DFT results

DFT-r2SCAN run on Cr₂RuN (R3m) finished: calculated band gap = 0.0 eV
DFT-HSE06 run on Li₄NiSeO₆ (C2) finished: calculated band gap = 3.9 eV
DFT-HSE06 run on La3FeAlS7 (P63) finished: calculated band gap = 2.6 eV
DFT-HSE06 run on K₂AgH₃ (Cmce) finished: calculated band gap = 3.8 eV